Computed values

Q: What does r2SCAN+rVV10 give for BiSn4 (P21/c)?
A: The avg. Bader vol. (Sn) is 27.8 Å^3 and the avg. Bader vol. (Bi) is 32.1 Å^3.